1. TaMoN in P4/nmm, silver substitutional on tantalum (Ag<sub>Ta</sub>), site fraction 1/8: HSE06 ΔE<sub>sub</sub> 4.55 eV
2. Ge<sub>2</sub>Si<sub>3</sub>C<sub>3</sub> in Pm, aluminum substitutional on carbon (Al<sub>C</sub>) (site 1 of 3), site fraction 1/12: LDA (remark: doubtful: it includes the strain energy of another functional's geometry) ΔE<sub>sub</sub> 1.29 eV
3. Si<sub>2</sub>Te<sub>3</sub> (silicon sesquitelluride), aluminum substitutional on silicon (Al<sub>Si</sub>) (4-fold site) in a sheet, site fraction 1/16: PET-MAD-S 1.6 (machine-learned potential) ΔE<sub>sub</sub> -0.41 eV
4. Sr<sub>3</sub>In<sub>11</sub> in C2/m, lanthanum substitutional on strontium (La<sub>Sr</sub>) (12-fold site), site fraction 1/6: r²SCAN (remark: doubtful: it includes the strain energy of another functional's geometry) ΔE<sub>sub</sub> -0.19 eV